Calculated properties

tetragonal RuIn3 (P42/mnm, tetragonal), under uniaxial strain of -1.5% in the [110] direction by DFT-PBE (remark: doubtful: the gap is so narrow that the bands may be inverted) -> hole mass (harmonic mean over directions) 0.255 m_e